Relaxed structures from a DFT study of N on O's site near the interface of amorphous HfO2 on amorphous InGaZn4O7

They can include metastable forms and reference structures, such as a clean host or a free molecule. Learned potentials proposed many of the starting structures, and made any amorphous part.

A periodic cell (Ga11Hf40In11NO156Zn44, charge +3, net moment 2 μB), relaxed in r2SCAN:
263
Lattice="11 0 0 0 11 0 0 0 26.5684" pbc="T T T"
O 4.365 8.564 0.106
O 10.962 7.038 0.496
O 2.959 6.411 0.631
In 1.565 2.353 0.934
O 6.773 8.902 0.88
O 9.733 9.414 0.859
Zn 7.288 7.025 1.027
Zn 0.218 10.668 1.083
O 6.176 5.453 1.328
Zn 2.84 8.293 1.374
Zn 5.859 1.702 1.466
O 1.348 4.35 1.492
In 7.997 10.445 1.524
O 5.114 10.886 1.562
O 1.811 9.801 1.785
Zn 4.394 5.878 1.916
O 10.914 1.442 2.066
Zn 10.151 7.819 2.085
O 7.791 1.322 2.318
Zn 3.327 10.887 2.35
Zn 5.552 9.086 2.457
O 2.636 1.69 2.61
O 5.396 3.134 2.656
O 8.893 3.936 2.672
Zn 6.922 4.245 2.696
O 8.446 7.069 2.724
Ga 9.326 2.174 2.781
O 4.283 7.717 2.82
Zn 1.514 4.993 3.272
O 3.485 5.32 3.617
O 0.128 6.346 3.613
O 7.045 9.831 3.583
In 3.763 3.061 3.849
Zn 0.975 1.631 3.859
O 10.237 9.028 3.92
In 9.095 5.506 4.044
Zn 8.155 8.418 4.193
O 4.004 10.416 4.215
Zn 5.84 0.063 4.54
O 9.958 1.631 4.524
O 1.726 3.358 4.479
Ga 3.765 6.988 4.469
O 7.123 4.808 4.643
Ga 0.463 7.84 4.597
O 2.247 8.168 4.784
Zn 10.081 10.706 4.912
O 5.07 1.909 5.122
O 1.228 0.074 5.364
Ga 2.73 9.898 5.356
Zn 6.423 3.231 5.482
O 8.277 7.176 5.713
O 10.057 4.648 5.771
O 4.925 7.333 5.857
Zn 1.036 4.333 6.018
Zn 9.573 2.746 6.116
Zn 6.402 6.024 6.071
O 2.328 5.713 6.328
O 8.884 10.346 6.35
N 0.014 7.68 6.532
O 6.078 10.785 6.536
O 7.783 2.337 6.844
O 5.319 4.337 6.808
Zn 4.745 1.225 6.922
Ga 1.211 0.951 7.023
O 0.381 2.578 7.042
Zn 5.245 9.018 7.024
Zn 8.281 8.688 7.113
O 3.215 9.342 7.123
Ga 7.706 0.478 7.222
In 9.446 6.029 7.257
Zn 2.734 7.377 7.255
Zn 3.627 4.838 7.448
O 0.749 8.035 7.457
O 2.956 1.058 7.661
O 7.522 5.418 7.823
O 6.644 8.393 8.204
O 0.852 10.698 8.387
In 6.564 3.641 8.458
O 5.314 2.011 8.611
O 9.197 7.724 8.562
O 10.579 5.104 8.72
Zn 0.614 3.509 8.831
O 3.627 6.763 8.838
Ga 2.852 10.398 8.823
O 2.557 4.006 8.949
O 8.1 0.102 8.982
Zn 3.406 2.331 9.324
O 4.725 10.264 9.274
In 6.874 6.563 9.438
O 10.706 2.173 9.933
Zn 4.214 8.305 9.893
In 10.228 8.852 9.893
Ga 0.597 0.608 10.002
O 5.457 4.933 9.973
In 6.839 9.631 10.057
Zn 5.364 0.937 10.242
Ga 10.269 5.839 10.347
O 2.414 0.803 10.36
Zn 8.291 1.456 10.424
O 7.476 3.21 10.405
In 3.407 5.412 10.43
O 2.539 9.176 10.392
O 0.298 7.281 10.725
O 5.904 7.804 10.747
O 8.441 6.109 10.832
O 10.834 10.4 11.094
O 4.313 2.33 11.18
O 6.851 0.362 11.313
O 8.523 8.988 11.269
Zn 5.76 3.606 11.444
O 10.467 4.497 11.628
Zn 8.456 4.324 11.665
Zn 1.806 7.926 11.808
Zn 10.74 2.589 11.86
O 2.307 4.528 12.003
In 3.19 10.623 12.029
O 3.634 6.857 12.126
O 5.006 9.688 12.104
Zn 9.171 10.571 12.231
Zn 2.76 2.614 12.286
O 9.114 1.565 12.354
Zn 8.23 7.41 12.392
Ga 5.089 7.935 12.617
O 1.083 1.733 12.941
Zn 0.632 5.265 12.995
O 5.179 4.144 13.223
Zn 6.154 10.969 13.152
O 6.553 7.119 13.408
O 2.052 9.452 13.386
Zn 3.481 5.166 13.538
O 1.185 7.028 13.489
O 8.22 4.137 13.554
O 4.115 0.635 13.712
Zn 0.729 10.892 13.708
O 9.391 6.692 13.795
Ga 8.37 2.312 13.937
O 10.029 9.95 13.89
O 6.624 1.778 13.995
Zn 6.531 5.188 13.999
Zn 10.62 8.084 14.203
O 2.951 3.105 14.27
O 7.136 9.737 14.357
O 10.951 4.187 14.548
O 4.506 8.363 14.519
Hf 4.857 2.406 14.737
Hf 2.481 7.87 14.9
Hf 1.163 2.626 14.999
Hf 9.286 5.271 15.234
O 9.499 1.619 15.256
O 3.006 5.953 15.301
Zn 4.245 10.316 15.251
O 1.237 0.656 15.453
Hf 6.562 7.963 15.473
Hf 8.743 10.366 15.494
O 7.289 5.992 15.605
O 0.696 8.185 15.921
O 5.016 4.013 16.009
O 8.147 3.828 16.179
O 8.463 8.435 16.167
O 4.748 1.053 16.251
O 2.986 9.242 16.525
O 7.565 0.595 16.588
O 1.841 3.402 16.733
O 5.745 9.335 16.833
O 10.25 10.082 16.827
O 9.84 6.109 16.947
O 5.396 6.769 16.937
Hf 1.301 10.387 17.037
Hf 3.311 4.881 17.072
Hf 8.729 2.205 17.242
Hf 6.577 4.844 17.329
Hf 10.24 8.018 17.48
Hf 5.841 0.253 17.726
O 10.216 3.64 18.027
O 1.872 0.885 18.137
Hf 4.413 8.08 18.053
O 2.939 6.559 18.19
O 7.206 2.987 18.323
O 10.125 1.158 18.362
O 4.815 4.489 18.445
Hf 0.848 2.499 18.572
O 0.732 9.165 18.625
O 7.664 5.969 18.673
O 8.903 8.707 18.932
O 4.574 10.043 18.888
O 7.412 0.365 19.07
O 2.246 4.036 19.143
O 0.108 6.68 19.119
O 5.097 1.639 19.236
Hf 9.511 5.208 19.171
Hf 9.252 10.711 19.583
O 5.531 7.58 19.711
Hf 4.165 3.412 20.034
Hf 1.677 5.775 20.142
Hf 7.618 7.765 20.216
Hf 7.142 2.106 20.352
O 8.595 3.72 20.386
O 0.556 2.176 20.543
Hf 1.137 9.013 20.549
Hf 4.324 0.125 20.552
O 2.364 10.563 20.624
O 2.621 7.62 20.719
O 10.852 4.764 20.773
O 8.902 1.204 20.883
O 8.874 6.472 20.931
O 10.773 10.459 21.006
O 3.307 1.879 21.122
O 5.841 3.548 21.102
O 3.49 5.067 21.192
O 8.251 9.59 21.242
O 6.095 0.627 21.471
Hf 9.902 2.825 21.618
Hf 4.637 7.412 21.62
O 4.663 9.501 21.805
Hf 1.566 0.987 21.88
O 10.91 7.99 22.001
O 6.648 8.014 22.091
O 1.333 5.904 22.319
Hf 10.096 5.963 22.496
O 5.684 5.932 22.618
O 7.778 2.597 22.665
Hf 6.531 10.063 22.666
Hf 9.842 9.9 22.829
O 1.534 9.694 22.9
O 10.805 1.18 23.001
O 1.641 3.144 22.959
Hf 6.457 4.119 23.004
Hf 2.848 4.62 23.115
O 10.225 3.989 23.252
O 3.54 7.31 23.336
O 8.182 5.494 23.428
Hf 1.5 7.687 23.42
O 8.225 10.898 23.544
O 2.492 0.926 23.72
O 4.541 3.501 23.662
O 8.806 8.251 23.718
Hf 7.047 7.113 24.05
O 5.657 0.62 24.257
O 10.91 6.726 24.412
O 6.003 8.916 24.462
Hf 0.399 2.49 24.589
Hf 7.678 1.498 24.661
O 10.735 9.671 24.699
O 2.405 5.648 24.826
Hf 4.028 1.873 24.885
Zn 9.033 4.186 24.928
Hf 1.809 10.423 24.898
O 7.117 3.565 24.986
O 9.458 2.079 25.165
O 5.58 6.1 25.241
O 2.119 8.427 25.24
Hf 3.876 7.123 25.422
O 2.289 2.89 25.609
Hf 9.841 8.062 25.59
O 3.591 0.006 25.808
O 10.856 4.134 25.766
O 8.169 6.984 25.856
O 0.806 0.802 26.057
Hf 5.488 10.164 26.057
O 7.213 0.363 26.318
Zn 5.858 4.36 26.274
O 5.039 2.576 26.448
Hf 1.101 5.528 26.443

A periodic cell (Ga11Hf40In11NO156Zn44, charge +1), relaxed in r2SCAN:
263
Lattice="11 0 0 0 11 0 0 0 26.5684" pbc="T T T"
O 4.338 8.549 0.119
O 10.944 7.045 0.512
O 2.94 6.393 0.635
In 1.519 2.372 0.948
O 6.719 8.893 0.908
O 9.694 9.41 0.852
Zn 7.292 7.026 1.056
Zn 0.156 10.682 1.083
O 6.14 5.47 1.323
Zn 2.813 8.274 1.426
Zn 5.83 1.696 1.493
O 1.298 4.368 1.508
In 7.96 10.421 1.565
O 5.084 10.885 1.56
O 1.804 9.836 1.651
O 10.876 1.451 2.047
Zn 4.377 5.898 1.976
Zn 10.213 7.83 2.173
O 7.766 1.33 2.302
Zn 3.284 10.896 2.343
Zn 5.482 9.058 2.502
O 2.6 1.7 2.606
O 5.334 3.167 2.602
O 8.874 3.954 2.648
Zn 6.896 4.241 2.686
O 8.438 7.083 2.69
Ga 9.295 2.192 2.785
O 4.176 7.716 2.875
Zn 1.435 5.042 3.292
O 3.427 5.314 3.618
O 0.085 6.414 3.647
O 6.988 9.845 3.569
In 3.725 3.092 3.839
Zn 0.944 1.642 3.871
O 10.199 9.046 3.884
In 9.059 5.533 4.057
Zn 8.12 8.435 4.175
O 3.951 10.421 4.194
Zn 5.782 0.078 4.533
O 9.944 1.634 4.507
O 1.69 3.374 4.468
O 7.094 4.782 4.598
Ga 3.614 6.95 4.581
O 2.134 8.186 4.821
Ga 0.298 7.832 4.861
Zn 10.075 10.695 4.904
O 5.035 1.947 5.096
O 1.227 0.111 5.366
Ga 2.697 9.877 5.366
Zn 6.407 3.25 5.506
O 8.182 7.148 5.617
O 10.061 4.614 5.736
O 4.953 7.349 5.783
Zn 1.042 4.374 6.006
Zn 6.449 6.072 6.023
Zn 9.56 2.752 6.113
O 2.349 5.797 6.238
O 8.879 10.399 6.346
O 6.038 10.813 6.508
N 10.616 7.815 6.61
O 7.761 2.354 6.811
O 5.337 4.413 6.8
Zn 4.744 1.263 6.904
Zn 5.299 8.96 6.933
Ga 1.215 0.995 7.011
O 0.382 2.612 7.051
Zn 8.607 8.628 7.101
O 3.251 9.375 7.121
Ga 7.672 0.488 7.194
In 9.562 6.058 7.247
Zn 3.686 5.053 7.447
Zn 2.369 7.443 7.362
O 0.624 8.144 7.631
O 2.96 1.117 7.661
O 7.605 5.44 7.808
O 6.752 8.476 8.126
O 0.885 10.752 8.393
In 6.576 3.725 8.454
O 5.33 2.076 8.573
Zn 0.634 3.542 8.846
O 10.539 5.076 8.785
O 3.554 6.765 8.76
Ga 2.902 10.442 8.766
O 2.568 4.069 8.904
O 9.13 7.641 8.869
O 8.081 0.198 8.957
Zn 3.423 2.401 9.278
O 4.731 10.305 9.307
In 7.074 6.682 9.399
In 10.767 8.789 9.479
Zn 4.255 8.314 9.732
Ga 0.624 0.625 10.031
O 10.752 2.19 9.957
O 5.484 5.013 9.952
In 6.953 9.659 10.007
Zn 5.377 0.992 10.193
O 2.548 9.145 10.321
O 2.441 0.818 10.376
Zn 8.286 1.474 10.432
O 7.483 3.235 10.411
In 3.418 5.434 10.403
Ga 10.204 5.923 10.356
O 0.407 7.23 10.727
O 5.888 7.83 10.658
O 8.411 6.09 10.958
O 10.876 10.275 10.954
O 4.314 2.406 11.121
O 6.816 0.405 11.277
Zn 5.763 3.673 11.398
O 8.403 9.031 11.402
O 10.473 4.528 11.638
Zn 8.476 4.301 11.688
Zn 1.859 7.913 11.819
Zn 10.761 2.63 11.865
O 2.336 4.526 11.997
In 3.24 10.59 11.952
O 3.666 6.841 12.143
Zn 9.318 10.497 12.144
O 5.035 9.671 12.185
O 9.168 1.515 12.334
Zn 2.785 2.595 12.271
Zn 8.268 7.456 12.436
Ga 5.16 7.896 12.514
O 1.092 1.747 12.956
Zn 0.664 5.276 12.965
Zn 6.269 10.92 13.097
O 5.222 4.111 13.227
O 6.551 7.091 13.416
O 2.112 9.459 13.384
Zn 3.517 5.151 13.52
O 1.218 7.028 13.508
O 4.068 0.701 13.636
O 8.261 4.095 13.589
Zn 0.795 10.9 13.722
O 9.412 6.693 13.839
Ga 8.405 2.259 13.901
O 10.092 9.954 13.896
O 6.662 1.72 13.995
Zn 6.572 5.169 13.991
Zn 10.659 8.083 14.202
O 2.978 3.132 14.277
O 7.137 9.715 14.408
O 10.992 4.199 14.566
O 4.54 8.378 14.568
Hf 4.886 2.371 14.696
Hf 2.526 7.863 14.904
Hf 1.205 2.639 14.998
Zn 4.231 10.32 15.114
Hf 9.315 5.256 15.243
O 9.503 1.6 15.26
O 3.046 5.944 15.295
O 1.278 0.664 15.471
Hf 6.566 7.946 15.48
Hf 8.773 10.346 15.483
O 7.302 5.979 15.614
O 0.732 8.177 15.934
O 5.043 3.956 16.015
O 4.784 0.963 16.19
O 8.168 3.831 16.213
O 8.504 8.416 16.165
O 3.016 9.228 16.54
O 7.594 0.554 16.614
O 1.871 3.399 16.752
O 10.278 10.076 16.824
O 5.362 6.699 16.937
O 5.832 9.249 16.936
O 9.859 6.093 16.968
Hf 1.331 10.367 17.036
Hf 3.348 4.873 17.055
Hf 8.738 2.185 17.234
Hf 6.583 4.817 17.325
Hf 10.252 8.013 17.472
Hf 5.846 0.198 17.715
O 10.228 3.624 18.035
Hf 4.418 8.054 18.057
O 1.873 0.867 18.155
O 2.936 6.521 18.209
O 7.204 2.939 18.322
O 10.114 1.144 18.378
O 4.819 4.454 18.455
Hf 0.851 2.483 18.585
O 0.743 9.154 18.625
O 7.664 5.947 18.675
O 8.916 8.687 18.941
O 4.541 10.022 18.884
O 7.384 0.312 19.095
O 0.114 6.679 19.141
O 5.08 1.613 19.228
O 2.237 3.999 19.184
Hf 9.516 5.199 19.17
Hf 9.24 10.694 19.59
O 5.531 7.561 19.721
Hf 4.155 3.387 20.04
Hf 1.68 5.756 20.146
Hf 7.616 7.758 20.226
Hf 7.13 2.086 20.344
O 8.588 3.704 20.377
Hf 4.312 0.104 20.547
Hf 1.122 8.986 20.549
O 0.546 2.153 20.554
O 2.353 10.534 20.636
O 2.618 7.607 20.724
O 10.844 4.748 20.775
O 8.888 1.19 20.884
O 8.867 6.459 20.937
O 10.766 10.44 21.014
O 3.297 1.849 21.134
O 5.832 3.523 21.107
O 3.493 5.059 21.198
O 8.248 9.572 21.25
O 6.08 0.612 21.472
Hf 9.888 2.813 21.622
Hf 4.63 7.395 21.628
O 4.651 9.487 21.811
Hf 1.551 0.957 21.889
O 10.898 7.979 22.013
O 6.638 8.008 22.101
O 1.324 5.896 22.322
Hf 10.088 5.951 22.507
O 5.686 5.915 22.607
O 7.777 2.592 22.666
Hf 6.513 10.06 22.684
Hf 9.832 9.883 22.845
O 1.522 9.686 22.921
O 10.789 1.174 22.997
O 1.642 3.146 22.969
Hf 6.453 4.104 23.012
Hf 2.847 4.62 23.125
O 10.217 3.982 23.249
O 3.53 7.283 23.341
O 8.177 5.487 23.436
Hf 1.488 7.675 23.435
O 8.216 10.896 23.544
O 2.443 0.926 23.746
O 4.535 3.488 23.663
O 8.791 8.251 23.732
Hf 7.035 7.105 24.06
O 5.653 0.604 24.245
O 10.892 6.721 24.424
O 5.989 8.903 24.472
Hf 0.41 2.467 24.592
Hf 7.662 1.479 24.685
O 10.722 9.659 24.714
O 2.384 5.637 24.832
Hf 4.019 1.859 24.891
Zn 9.036 4.159 24.929
Hf 1.794 10.408 24.933
O 7.114 3.558 24.992
O 9.45 2.072 25.155
O 5.56 6.081 25.226
O 2.107 8.406 25.244
Hf 3.857 7.107 25.445
O 2.299 2.876 25.631
Hf 9.817 8.064 25.628
O 10.865 4.114 25.762
O 3.589 10.992 25.796
O 8.143 6.986 25.863
O 0.78 0.812 26.045
Hf 5.476 10.141 26.087
O 7.218 0.321 26.314
Zn 5.851 4.353 26.292
O 5.065 2.547 26.424
Hf 1.08 5.537 26.457

A periodic cell (Ga11Hf40In11NO156Zn44, charge +5), relaxed in r2SCAN:
263
Lattice="11 0 0 0 11 0 0 0 26.5684" pbc="T T T"
O 1.186 0.257 0.029
O 4.35 8.507 0.086
O 0.091 6.899 0.296
O 2.982 6.279 0.644
O 6.816 8.882 0.812
Zn 7.206 6.986 0.919
O 9.703 9.193 0.871
In 1.39 2.121 0.984
O 6.182 5.384 1.27
Zn 5.779 1.654 1.37
Zn 2.945 8.16 1.383
Zn 0.187 10.332 1.358
In 8.066 10.441 1.47
O 1.276 4.154 1.588
O 5.04 10.817 1.552
Zn 10.047 7.282 1.802
Zn 4.404 5.708 1.918
O 10.778 1.25 2.168
O 7.713 1.288 2.341
O 1.675 9.282 2.304
Zn 5.656 9.075 2.44
O 5.286 3.146 2.528
Zn 3.347 10.785 2.483
O 2.543 1.516 2.671
O 8.85 3.91 2.734
Zn 6.886 4.176 2.668
O 8.387 6.999 2.681
O 4.433 7.65 2.745
Ga 9.247 2.131 2.838
Zn 1.45 5.046 3.245
O 0.183 6.532 3.414
O 3.408 5.336 3.646
O 7.097 9.808 3.572
Ga 0.807 8.277 3.697
In 3.685 3.01 3.761
Zn 0.91 1.565 3.892
O 10.242 9.193 3.932
In 9.001 5.532 4.083
Zn 8.347 8.451 4.103
O 4.069 10.338 4.271
O 1.679 3.339 4.424
Ga 3.827 7.044 4.351
Zn 5.895 0.031 4.558
O 9.918 1.679 4.594
O 7.007 4.828 4.624
O 2.3 8.15 4.804
Zn 10.056 10.76 4.974
O 4.993 1.945 5.074
O 1.264 0.068 5.409
Ga 2.762 9.887 5.41
Zn 6.309 3.277 5.482
O 9.93 4.614 5.75
O 8.343 7.176 5.665
Zn 0.767 3.981 5.925
O 4.795 7.165 5.889
Zn 6.386 6.024 6.098
Zn 9.425 2.73 6.154
O 8.848 10.447 6.389
O 0.551 7.007 6.618
O 6.074 10.992 6.553
O 1.945 5.367 6.718
N 1.676 6.629 6.822
Zn 4.65 1.406 6.905
O 7.689 2.417 6.913
O 5.257 4.323 6.878
Zn 8.32 8.73 7.05
Ga 1.16 0.887 7.085
O 0.257 2.483 7.123
In 9.448 6.058 7.243
O 3.288 9.482 7.177
Ga 7.702 0.561 7.292
Zn 3.454 7.56 7.257
Zn 5.326 9.512 7.507
O 2.896 1.109 7.728
Zn 3.738 4.84 7.809
O 7.484 5.473 7.813
O 6.744 8.432 8.227
O 9.508 7.863 8.316
In 6.594 3.636 8.489
O 0.816 10.649 8.461
O 5.265 2.05 8.649
O 10.521 5.064 8.705
Zn 0.569 3.49 8.89
O 3.774 6.653 8.877
Ga 2.835 10.438 8.905
O 8.078 0.154 9.033
O 2.51 4.015 9.121
O 4.756 10.281 9.291
Zn 3.393 2.332 9.422
In 6.77 6.54 9.444
In 10.31 8.897 9.844
O 10.661 2.154 9.982
O 5.433 4.883 10.03
Ga 0.586 0.614 10.075
Zn 4.152 8.242 10.112
In 6.894 9.629 10.147
Zn 5.438 0.961 10.254
Ga 10.283 5.863 10.316
O 2.405 0.815 10.405
O 7.478 3.217 10.426
O 2.52 9.211 10.358
Zn 8.348 1.485 10.474
In 3.42 5.396 10.604
O 8.446 6.149 10.749
O 0.342 7.286 10.662
O 5.943 7.823 10.769
O 8.598 8.974 11.237
O 10.872 10.383 11.165
O 4.325 2.276 11.263
O 6.889 0.372 11.364
Zn 5.78 3.555 11.507
Zn 8.465 4.382 11.64
O 10.481 4.532 11.606
Zn 1.74 8.001 11.833
Zn 10.725 2.632 11.909
O 3.598 7.044 11.952
O 5.003 9.708 12.074
In 3.202 10.67 12.088
O 2.323 4.552 12.154
Zn 9.171 10.572 12.238
Zn 2.759 2.614 12.338
O 9.127 1.574 12.39
Zn 8.227 7.409 12.36
Ga 5.073 7.974 12.671
O 1.077 1.741 12.943
Zn 0.597 5.303 13.017
O 5.144 4.167 13.242
Zn 6.145 10.996 13.184
O 6.551 7.135 13.393
O 2.035 9.467 13.368
O 8.2 4.163 13.515
O 1.17 7.054 13.501
Zn 0.696 10.89 13.684
O 4.15 0.602 13.776
Zn 3.427 5.011 13.768
O 9.386 6.687 13.76
O 10.005 9.951 13.898
O 6.62 1.818 14
Ga 8.368 2.348 13.957
Zn 6.518 5.207 13.979
Zn 10.582 8.09 14.219
O 2.934 3.044 14.321
O 7.119 9.736 14.341
O 10.92 4.188 14.527
O 4.474 8.341 14.505
Hf 4.859 2.403 14.786
Hf 2.447 7.885 14.912
Hf 1.096 2.604 15.015
Hf 9.264 5.278 15.217
O 9.542 1.666 15.253
Zn 4.257 10.311 15.319
O 1.213 0.636 15.43
O 2.943 5.974 15.37
Hf 6.554 7.972 15.466
Hf 8.723 10.37 15.491
O 7.271 6.003 15.587
O 0.67 8.218 15.922
O 4.963 4.049 16.011
O 8.12 3.825 16.132
O 8.444 8.443 16.152
O 4.722 1.097 16.299
O 7.545 0.634 16.534
O 2.965 9.246 16.537
O 1.802 3.413 16.719
O 5.706 9.382 16.785
O 10.216 10.104 16.835
O 9.807 6.126 16.92
O 5.385 6.812 16.927
Hf 1.277 10.41 17.035
Hf 3.281 4.878 17.131
Hf 8.73 2.217 17.222
Hf 6.564 4.87 17.309
Hf 10.228 8.034 17.477
Hf 5.843 0.281 17.727
O 10.204 3.655 17.985
Hf 4.397 8.115 18.04
O 1.882 0.911 18.107
O 2.926 6.587 18.24
O 10.15 1.185 18.334
O 7.199 3.023 18.287
O 4.831 4.524 18.445
Hf 0.852 2.523 18.54
O 7.646 6.01 18.634
O 0.703 9.212 18.632
O 8.874 8.744 18.895
O 4.588 10.067 18.893
O 7.44 0.414 19.01
O 0.102 6.702 19.036
O 2.279 4.072 19.1
Hf 9.51 5.239 19.105
O 5.099 1.674 19.227
Hf 9.271 10.734 19.551
O 5.517 7.601 19.688
Hf 4.19 3.456 20.041
Hf 1.694 5.85 20.071
Hf 7.611 7.784 20.162
Hf 7.147 2.147 20.285
O 8.565 3.774 20.353
O 0.605 2.229 20.514
Hf 1.16 9.148 20.547
Hf 4.335 0.162 20.556
O 2.363 10.709 20.639
O 10.864 4.797 20.676
O 8.895 1.26 20.82
O 2.603 7.709 20.751
O 8.88 6.509 20.863
O 10.747 10.533 20.992
O 5.874 3.571 21.106
O 3.55 5.171 21.113
O 3.39 1.949 21.202
O 8.257 9.628 21.219
O 6.133 0.655 21.424
Hf 9.915 2.866 21.525
Hf 4.644 7.434 21.585
O 4.671 9.536 21.812
Hf 1.596 1.133 21.943
O 10.908 8.058 21.905
O 6.653 8.043 22.046
O 1.347 5.931 22.233
Hf 10.127 6.003 22.394
O 5.717 5.953 22.593
Hf 6.601 10.111 22.609
O 7.856 2.622 22.723
Hf 9.876 9.929 22.815
O 10.78 1.336 22.945
O 1.711 3.216 22.927
O 1.496 9.769 22.858
Hf 6.523 4.127 22.988
Hf 2.922 4.691 23.04
O 10.232 4.067 23.143
O 3.54 7.189 23.305
Hf 1.526 7.736 23.294
O 8.185 5.545 23.356
O 8.271 10.935 23.531
O 4.584 3.539 23.649
O 8.778 8.301 23.733
O 2.432 1.014 23.834
Hf 7.009 7.144 23.957
O 5.768 0.713 24.166
O 10.926 6.812 24.213
O 6.047 8.957 24.416
Hf 0.158 2.817 24.475
Hf 7.836 1.561 24.674
Hf 4.17 1.77 24.706
O 10.749 9.702 24.704
O 2.425 5.533 24.829
Hf 1.845 10.401 24.931
O 7.18 3.597 25.04
O 2.168 8.407 25.142
Zn 8.755 4.839 25.208
O 5.597 6.135 25.216
O 9.63 1.856 25.332
Hf 3.822 7.044 25.41
Hf 9.909 8.029 25.502
O 3.735 10.924 25.645
O 1.766 3.062 25.744
O 10.513 4.389 25.714
O 8.259 6.78 25.812
Hf 5.537 10.094 26.038
Zn 5.766 4.313 26.214
O 7.167 0.418 26.332
O 4.867 2.572 26.38
Hf 1.182 5.205 26.452
